Calculated properties

With r²SCAN, we obtain for ordered Ni₂Ge₀.₅Si₀.₅ (Pmn2₁) a G of 58 GPa and a Young's modulus E of 160 GPa. Calculations on FePt₄Ga₃ (R3) with r²SCAN yield a G of 51 GPa and a Young's modulus E of 140 GPa.